According to r2SCAN+SOC, Au3 Cu1 In8 (P422, tetragonal) (remark: doubtful: it includes the strain energy of another functional's geometry) has a mixing energy relative to AuIn2 and CuIn2 in the I4/mcm structure of -4.924 meV per atom.